## ordered CdTe0.375Se0.625 [Cm]
DFT (PBE) results
energy of mixing from CdTe and CdSe in the P63mc structure: 10.03 meV/atom

## HfSeTe, point defect P_Se in a sheet, +2.4% in-plane biaxial strain, 12.5% P doping
DFT (PBE) results
height between the outermost atoms: 3.639 Å
mean distance from the doped site to its 3 nearest neighbours: 2.538 Å
change in area per atom: 0.000 %

## L10 MnGa [P4/mmm], (101) surface, 13.1 Å film
SevenNet-0 (machine-learned potential) results
surface energy: 1.24 J/m²

## WRe2 [P-3m1], point defect Va_W^×, W-rich limit, 24-atom supercell
SevenNet-l3i5 (machine-learned potential) results
formation energy: 2.51 eV

## PdNi [Pmmn], (100) surface plane, t_film = 6.7 Å
vdW-DF-cx results
remark: doubtful: it includes the strain energy of another functional's geometry
surface energy: 2.43 J/m²

## Ga2AlPAs2 [Cm], (010) surface plane, t_film = 5.9 Å
r2SCAN meta-GGA results
surface energy: 0.87 J/m²

## H4FeMnO4 [P2/m], point defect Cu_Mn, 1-in-4 replacement
r2SCAN+rVV10 results
remark: not the ground state
net spin moment of the cell: 32 μB
largest spin moment on one atom: 4.269 μB

## zinc(II) bromide, free-standing 2D crystal
r2SCAN meta-GGA results
electron affinity: 3.32 eV

## Ga6As5Sb [R3]
GFN1-xTB (tight binding) results
bulk modulus: 56 GPa

## Zr4Co7Si6 [Im-3m], Cu substituting for Co (6-fold site), 1 in 14
PET-OMat-S (machine-learned potential) results
substitution energy: 1.03 eV

## ordered Mo0.5W0.5S2 [P-6m2], point defect Sb_Mo, 1-in-4 replacement
DFT-LDA results
remark: doubtful
net spin moment of the cell: 0.002 μB
largest spin moment on one atom: 0.000 μB

## Hf4CN [Cmmm], (100) surface, 3.8 Å film
DFT (PBEsol) results
density of states within about 0.2 eV of the Fermi level: 0.920 states/eV per atom

## LaMn2Li3 [P6/mmm], point defect Y_La, 1-in-6 replacement
DFT (PBEsol) results
density of states within about 0.4 eV of the Fermi level: 0.817 states/eV per atom
spin polarisation near the Fermi level: 0.98 %
net spin moment of the cell: 0.151 μB
largest spin moment on one atom: 3.355 μB

## ordered BiSbS1.5Te1.5 [Cm], free-standing 2D crystal, 1L nanosheet
DFT-LDA results
remark: doubtful
electron affinity: 5.24 eV

## ordered Sc0.5Ga0.5N [R-3m], (10-10) surface plane, t_film = 4.5 Å
SevenNet-0 (machine-learned potential) results
surface energy: 1.64 J/m²

## CuPt-ordered InP0.5As0.5, point defect Si_In (next to 3 As and 1 P), 1-in-14 replacement
PBE+D3 results
remark: doubtful: it includes the strain energy of another functional's geometry
substitution energy: 0.38 eV

## SiC [R-3m], Ga substituting for Si, 1 in 14
DFT (PBE) results
lattice constant a: 3.102 Å
lattice constant c: 16.12 Å
mean distance from the doped site to its 3 nearest neighbours: 2.039 Å
change in volume per atom: 0.969 %

## ordered In0.25Al0.75As [Amm2], point defect Va_In^×, 32-atom simulation cell, with respect to the elemental phases
DFT (PBE) results
formation energy: 3.16 eV

## Ba2SrPbO [P4/mmm]
r2SCAN meta-GGA results
volume: 31.9 Å³ per atom

## Pd [Fm-3m]
DFT (PBEsol) results
lattice constant a: 3.872 Å
lab value: a = 3.89 Å (fcc, 298 K)

## WGeSi [P4/mmm], (110) surface plane, t_film = 6.9 Å
PET-OMat-S (machine-learned potential) results
surface energy: 1.74 J/m²

## elemental tantalum [Im-3m]
DFT (PBEsol) results
density of states within about 0.2 eV of the Fermi level: 1.305 states/eV per atom
mean Fermi velocity: 6.128 10⁵ m/s

## face-centered cubic protactinium metal, point defect Hf_Pa, 1-in-27 replacement
DFT (PBEsol) results
substitution energy: 0.27 eV

## ZrSi2N4 [Imma]
DFT (PBE) results
remark: doubtful: it includes the strain energy of another functional's geometry
formation energy: -0.79 eV per atom

## ordered Sn0.5Ge0.5Sb2Se4, free-standing 2D crystal
DFT (PBE) results
calculated gap between filled and empty levels: 0.047 eV

## Ir, (111) film, about 11 Å thick, with Pd for the outermost Ir
vdW-DF results
density of states within about 0.2 eV of the Fermi level: 1.140 states/eV per atom

## GeBi2Sb2Se7 [P3m1], Ti substituting for Sb (site 2 of 2), 1 in 6
rVV10 results
remark: doubtful: the moment doesn't fit the electron count, so bands are partly filled on this k-mesh
net spin moment of the cell: 0.751 μB
largest spin moment on one atom: 0.633 μB

## ordered Al0.25In0.75N [P-43m]
DFT (PBE) results
remark: doubtful: it includes the strain energy of another functional's geometry
energy of mixing from InN and AlN in the F-43m structure: 42.10 meV/atom

## Zr4H7O [P-43m]
DFT (PBE) results
density: 5.605 g/cm³
mean distance to the nearest neighbour: 2.104 Å
lattice constant a: 4.862 Å
mean distance from H to its 4 nearest neighbours: 2.105 Å
mean distance from O to its 4 nearest neighbours: 2.109 Å

## TiCoBi [F-43m], (110) surface plane, t_film = 4.2 Å
DFT (PBEsol) results
ionization energy: 4.13 eV

## Sb2STe2 [R3m], free-standing 2D crystal, 2-layer
HSE06 hybrid DFT results
remark: doubtful
electron affinity: 3.84 eV

## ordered MoS0.25Se0.25Te1.5, point defect Va_Te^× (site 3 of 6) in a sheet, 24-site supercell
DFT (PBEsol) results
density of states within about 0.4 eV of the Fermi level: 0.391 states/eV per atom